Computed values

| crystal | symmetry | functional | atomic volume [Å³ per atom] |
|---|---|---|---|
| hP16-WB3 | P6_3/mmc | r2SCAN | 9.2 |
| TiV2MoO10 | P21 | r2SCAN+U | 15.3 |
| chalcopyrite ZnSiAs2 | I-42d | HSEsol | 21.1 |
| Pd1 Te3 | R-3m | r2SCAN | 26.1 |
| Cu1 Ga1 Se1 Te1 | Cc | r2SCAN+rVV10 | 24.1 |
| As1 Ni2 P1 | P2_1/c | r2SCAN | 13.4 |
| Au1 Cs1 Hg2 Si2 Te6 | P2/c | r2SCAN+rVV10 | 35.8 |
| CdZn3S4 | P-43m | r2SCAN+rVV10 | 20.7 |